| Formula | Symmetry | Case | Method | Remark | Result |
|---|---|---|---|---|---|
| hexagonal vanadium aluminium carbide (V2AlC) | No. 194 | Sb_Al | r2SCAN meta-GGA | not checked against measurements | solution energy of Sb relative to bulk Sb and bulk Al 0.83 eV |
| the reaction HCOOH* → COOH* + H* on Ir(111) precovered with 3.9 CO per nm² | - | 1.03 nm² cell | harmonic transition-state theory on RPBE//rev-vdW-DF2 | - | base-10 logarithm of the per-site reverse rate constant in s⁻¹ at 300 °C and unit coverages 2.6 |
| Ga-Zn-O in the amorphous phase (Ga:Zn at. ratio 1:2) | - | O atom (neighbours Ga at 1.83 Å (which has 4 O), Ga at 1.87 Å (4 O), Zn at 2.03 Å (4 O)), defect-free quenched configuration #6 | r2SCAN ΔSCF | not checked against measurements; a learned potential made the glass | ΔEB(O 1s) with respect to the pristine-film O average 0.57 eV |
| perovskite BaTiO3 with 1 In_Ti and 1 Nb_Ti substitutions in 8 formula units | - | most stable configuration found, fully relaxed cell, monoclinic Cm, pseudocubic a ≤ b ≤ c, monodomain, constant strain, T = 0 K | r2SCAN+rVV10 with PBEsol's Born charges and ε∞ | this method missed its lab check; the cell is polar, so this may be a frozen ferroelectric's response | ⟨εs⟩ 51.4; static k-value in the a direction 63.2; b-axis static dielectric constant 63.2; static dielectric constant along c 27.7 |